First-principles data

| crystal | symmetry | case | method | remark | result |
|---|---|---|---|---|---|
| Mo4SSe4Te3 | Pm | - | LDA | - | direction-averaged hole mass m_h (harmonic mean) 1.334 m0 |
| K2PdBrCl3 | Amm2 | - | PBEsol | doubtful | direction-averaged hole mass m_h (harmonic mean) 3.388 m0 |
| Ga2TeSe | Cm | - | r2SCAN+D3(BJ) | - | direction-averaged hole mass m_h (harmonic mean) 0.444 m0 |
| 2H-PbI2 | - | - | PBE+D3(BJ) | - | direction-averaged hole mass m_h (harmonic mean) 0.685 m0 |
| Li2Sr6SbAsO12 | R-3 | - | PBEsol | - | direction-averaged hole mass m_h (harmonic mean) 2.061 m0; Voigt–Reuss–Hill shear modulus 54.11 GPa; aggregate Young's modulus Y (VRH) 137.9 GPa; max. Γ phonon freq. (computed cell) 670.6 cm⁻¹; alloy formation enthalpy from the R-3c parent compounds LiSr3SbO6 and LiSr3AsO6 1.661 meV per atom; Poisson's ratio from the Hill-averaged bulk and shear moduli 0.275 |
| CaMgH4 | P21/m | - | PBE+D4 | - | direction-averaged hole mass m_h (harmonic mean) 1.054 m0 |
| In2SeS | R3m | sheet, 1L | LDA | doubtful | direction-averaged hole mass m_h (harmonic mean) 3.672 m0 |
| BiSbSe2Te | C2/m | - | PBE+D3 | doubtful: the gap is so narrow that the bands may be inverted | direction-averaged hole mass m_h (harmonic mean) 0.100 m0 |
| CdI2-type HfSe2 | - | sheet, 2L | rev-vdW-DF2 | - | direction-averaged hole mass m_h (harmonic mean) 0.181 m0 |
| rhombohedral WS2 | - | sheet, 1L | LDA | - | direction-averaged hole mass m_h (harmonic mean) 0.664 m0 |
| AgBiOCl2 | Cmcm | sheet, 2L | r2SCAN+rVV10 | doubtful: the cells may differ in a second way, such as a distortion that only some of them made, so their differences needn't come from the stated change | direction-averaged hole mass m_h (harmonic mean) 2.375 m0 |
| SrCaSn2O6 | Fm-3m | - | TASK | doubtful | direction-averaged hole mass m_h (harmonic mean) 0.920 m0 |
| Sn3SSe5 | Cm | sheet, 4L | LDA | - | direction-averaged hole mass m_h (harmonic mean) 0.368 m0 |
| PbPTe3 | R-3 | - | LDA | - | direction-averaged hole mass m_h (harmonic mean) 0.372 m0 |
| MoSeTe | Cm | sheet, 2 layers | r2SCAN | doubtful | direction-averaged hole mass m_h (harmonic mean) 0.770 m0 |
| YScTaNbO8 | P2 | - | r2SCAN | doubtful | direction-averaged hole mass m_h (harmonic mean) 2.064 m0 |
| Al2SeS | P63mc | - | PBE+D3(BJ) | - | direction-averaged hole mass m_h (harmonic mean) 0.512 m0 |
| sulvanite (Cu3VS4) | - | - | PBEsol | - | direction-averaged hole mass m_h (harmonic mean) 0.698 m0 |
| BiSbSTe2 | C2/m | - | PBEsol | - | direction-averaged hole mass m_h (harmonic mean) 0.423 m0 |
| ZrSnSSe3 | Cm | sheet, 2L | PBE+D3(BJ) | - | direction-averaged hole mass m_h (harmonic mean) 0.297 m0 |
| In2TeSe | P3m1 | - | r2SCAN+D3(BJ) | - | direction-averaged hole mass m_h (harmonic mean) 0.169 m0 |
| Al4Te2SeS | - | sheet | r2SCAN | - | direction-averaged hole mass m_h (harmonic mean) 0.230 m0 |
| BiSbSe2S | R3m | - | PBE+D3(BJ) | - | direction-averaged hole mass m_h (harmonic mean) 0.437 m0; Voigt–Reuss–Hill shear modulus 24.36 GPa; aggregate Young's modulus Y (VRH) 60.34 GPa; elastic stiffness c11 89.68 GPa; elastic stiffness c12 26.53 GPa; elastic stiffness c13 23.23 GPa |
| Ti2N2ClBr | Pmm2 | - | LDA | - | direction-averaged hole mass m_h (harmonic mean) 0.262 m0 |
| MoO3-II | - | sheet, 3L | r2SCAN | - | direction-averaged hole mass m_h (harmonic mean) 1.161 m0 |
| Li2AlGaO4 | C2221 | - | PBE | - | direction-averaged hole mass m_h (harmonic mean) 2.774 m0; alloy formation enthalpy from the P41212 parent compounds LiAlO2 and LiGaO2 3.615 meV per atom |
| orthorhombic GeS | Pnma | sheet, 2 layers | r2SCAN+rVV10 | doubtful | direction-averaged hole mass m_h (harmonic mean) 0.384 m0 |
| Sb2S3 | C2/m | - | GLLB-SC | - | direction-averaged hole mass m_h (harmonic mean) 0.592 m0 |
| Cs4Si2As3P | Cm | - | PBEsol | - | direction-averaged hole mass m_h (harmonic mean) 0.669 m0; alloy formation enthalpy from the Ibam parent compounds Cs2SiP2 and Cs2SiAs2 1.084 meV per atom |
| SnSi2Ge3 | Imm2 | - | PBE | doubtful: the gap is so narrow that the bands may be inverted | direction-averaged hole mass m_h (harmonic mean) 0.050 m0 |
| BaCaW2O8 | I-4 | - | PBEsol | doubtful | direction-averaged hole mass m_h (harmonic mean) 2.362 m0 |
| NaSbN2 | I-42d | - | PBEsol | - | direction-averaged hole mass m_h (harmonic mean) 0.485 m0; Voigt–Reuss–Hill shear modulus 31.57 GPa; aggregate Young's modulus Y (VRH) 81.71 GPa; elastic stiffness c11 145.3 GPa; elastic stiffness c12 35.68 GPa; elastic stiffness c13 55.47 GPa |